Computed values

Formula, Symmetry, Case, Method, Remark, Result, expt.
Co₃Pd₂, P6₃/mmc, -, MACE-MPA-0 (machine-learned potential), -, bulk modulus B 174 GPa, -
MoRuAl, I4mm, -, PET-OMat-S (machine-learned potential), -, elastic stiffness coefficient c44 145.6 GPa; Poisson's ratio (Voigt–Reuss–Hill average) 0.268; polycrystalline longitudinal sound velocity 6.523 km s⁻¹; isotropic aggregate VS 3.671 km s⁻¹; Debye temperature (elastic) 499.8 K, -
RhZn2Ga, P4/mmm, "neutral Zn vacancy, 32-atom cell", DFT-r2SCAN, -, mean radial displacement of the defect's first coordination shell (positive outward) -0.045 angstrom; largest atomic shift in the host crystal 0.235 angstrom, -
selenium(111) surface, Pm3̄m, 9.7 Å thin film, DFT (LDA), doubtful, density of states within about 0.2 eV of the Fermi energy 0.452 states/eV per atom, -
PbGaBO4, Pnma, "Si substituting for Ga, 1 in 4", DFT-r2SCAN, -, ΔE_sub -0.5 eV, -
Ti2InN, R-3m, "(11-20) surface, 6.1 Å film", r²SCAN+SOC, -, density of states within about 0.2 eV of the Fermi energy 0.620 states/eV per atom, -
BiSbAs₂, R3m, "sulfur-on-arsenic substitution (S(As)) (next to 3 Sb), site fraction 1/14", HSE06+D3(BJ), -, density of states within about 0.4 eV of the Fermi energy 0.237 states/eV per atom, -
CaPb₂Br₆, -, "selenium-on-bromine substitution (Se(Br)) (next to 3 Pb) in a sheet, site fraction 1/18", HISS, -, CBM depth below vacuum 6.1 eV, -
Au14AgAl, P4/mmm, "neutral Ag-on-Au antisite (site 4 of 5), 32-atom cell, from the pure elements", TM, doubtful: it includes the strain energy of another functional's geometry, ΔEf 0.0 eV, -
Sc₂BiSbTe₆, Cm, "two-dimensional crystal, 2 monolayers", rev-vdW-DF2, doubtful, E_vac − E_VBM 5.3 eV, -
VNICl₃, P1̄, -, rVV10, doubtful, effective mass of electrons 6.37 mₑ, -
Ba₅Mg₄In₄(101) surface, C2/m, 4.7 Å thin film, DFT-PBEsol, -, density of states within about 0.2 eV of the Fermi energy 1.027 states/eV per atom, -
Ta2Mn3Ge, R-3m, "Hf substituting for Ta, 1 in 8", DFT-PBEsol, -, ΔE_sub -0.2 eV, -
BaOs4Sb12, Im-3, "neutral Sb vacancy, 34-atom cell, from the pure elements", DFT-HSE06, doubtful: it includes the strain energy of another functional's geometry, ΔEf 2.6 eV, -
Ni₂Pd₄Ge₃, Amm2, -, MACE-MPA-0 (machine-learned potential), -, bulk modulus B 142 GPa, -
InGaB₂As₄(010) surface, P1, 7.4 Å thin film, HISS, -, theoretical smallest valence-to-conduction band gap at the same k-point 1.738 eV, -
HfNbNiSi2, C2/m, "(010) surface, 3.8 Å film", N12, -, work function φ 4.1 eV, -
VMoTaO₆, P4̄2₁m, -, PBEsol+DMFT, -, largest persistent d-electron local moment in the paramagnet 0.641 Bohr magnetons; maximum equal-time d-shell moment 1.727 Bohr magnetons; quasiparticle mass enhancement 1/Z 1.587, -
Li6P2Te7Se, Pm, -, DFT-HSE06, -, theoretical bandgap 1.6 eV, -
HfTiAl₄, F4̄3m, "lead-on-aluminum substitution (Pb(Al)), site fraction 1/32", DFT-r2SCAN, -, lattice parameter a 7.375 angstrom; avg. dopant–NN distance (6 neighbors) 2.721 angstrom; ΔV/V (per-atom volumes) 1.346 %, -
niobium diarsenide, C2/m, "vanadium-on-niobium substitution, site fraction 1/16", MS1, doubtful: it includes the strain energy of another functional's geometry, ΔE_sub 0.6 eV, -
GaAl₄P₄As, Cm, -, DFT-PBEsol, without LO-TO splitting, highest Γ-point phonon frequency 435 cm^-1, -
Ba2SrNBi, P4/mmm, "neutral Sr vacancy, 30-atom cell, from the pure elements", PBEsol+D3(BJ), doubtful: it includes the strain energy of another functional's geometry, ΔEf 3.1 eV, -
Ca₆FeN₅, P6₃/mcm, "neutral iron on the calcium site (Fe(Ca)), pure-element reservoirs, 24-atom supercell", r²SCAN+rVV10, -, ΔEf 2.3 eV, -
B5N3P2, Imm2, "C substituting for N (site 2 of 2), 1 in 21", SevenNet-0 (machine-learned potential), -, ΔE_sub 0.8 eV, -
Zr₅AgSn₃, P6₃/mcm, "gallium-on-tin substitution (Ga(Sn)), 8.33% Ga substitution", DFT-HSE06, -, density of states within about 0.4 eV of the Fermi energy 0.511 states/eV per atom, -
ZrSSe, Pmn2₁, "tellurium-on-sulfur substitution (Te(S)) (site 2 of 2), 6.25% Te substitution", DD-r²SCANH, -, theoretical largest gap near EF 1.439 eV; theoretical energy gap between occupied and unoccupied states 1.439 eV, "ZrSSe (P-3m1): band gap = 1.46 eV (single crystal, n-type, approximate)"
KScSeTe, R3m, -, DFT-PBEsol, -, effective mass of electrons 0.61 mₑ, -
VCrIrSi, F-43m, -, DFT-PBEsol, -, density of states within about 0.2 eV of the Fermi energy 0.459 states/eV per atom; average vF 2.510 10⁵ m/s, -
HfSe(100) surface, I4₁md, 10.6 Å thin film, r²SCAN+rVV10, -, CBM depth below vacuum 4.1 eV, -
Ru₂NiGeSi₂(110) surface, P4/mmm, 6.3 Å thin film, vdW-DF2, doubtful: it includes the strain energy of another functional's geometry, γ_surf 0.4 J/m², -
YbAu4, C2/m, "Li substituting for Au, 1 in 24", DFT-HSE06, doubtful: it includes the strain energy of another functional's geometry, ΔE_sub -0.5 eV, -